Simulation summary

According to r²SCAN, niobium trialuminide (NbAl3) (space group I4/mmm) (D022 structure, uniaxial tension along [001] at a constant hydrostatic tension of 2 GPa, all other stress components relaxed, stress and strain measured from the hydrostatic state) (remark: past the first instability in r2SCAN) has a min. Nb-Al distance at max. stress (neighbors defined at zero strain) of 2.69 Å, a largest separation of initially neighbouring niobium and aluminum atoms at the highest stress reached of 3.30 Å, a shortest Al–Al bond length at peak stress among bonds present in the unstrained crystal of 2.69 Å and a maximum Al-Al distance at maximum stress among pairs that are neighbors at zero strain of 3.30 Å.